Simulation summary

Formula  Symmetry  Case  Method  Remark  Zero-phonon energy for electron capture at a centre of charge +1 [eV]  Reorganization energy for electron capture by the q = +1 defect [eV]  Mean energy of the phonons coupled to electron capture by a center of charge +1 [meV]  Lower bound on the Huang–Rhys factor S for electron capture in charge state +1  Classical barrier height Eb for radiationless electron capture at defect charge +1 [eV]  Emission peak energy for radiative electron capture in charge state +1 [eV]
alpha-Ga2O3  R-3c  chromium atom occupying a gallium lattice site (CrGa)  hybrid DFT (HSE06)  this method missed its lab check on levels  3.19  1.08  81  13.2  1.04  2.12